(101)-oriented alpha-cristobalite SiO₂ with a silanol number of 4.9 OH/nm2 (all single silanols), reaction O-AlMe(OiPr)* + H2O2 → O-Al(OMe)(OiPr)* + H2O (oxidant's insertion; following O-H* + AlMe2(OiPr) → O-AlMe(OiPr)* + CH4; the grafted Al is bonded to one O and one OH of the surface), A_cell = 1.63 nm²
functional: RPBE//r²SCAN+rVV10
remark: not checked against measurements
energy of adsorption of the unreacted species (exothermic taken as negative): -0.37 eV
energy of reaction ΔEr (reactants and products both separated): -3.41 eV
E_rxn at the preferred site among those considered (non-interacting reactants to non-interacting products): -3.51 eV
ΔE_rxn from separated reactants to products still adsorbed on the surface: -3.44 eV
desorption energy E_des of the gaseous product: 0.03 eV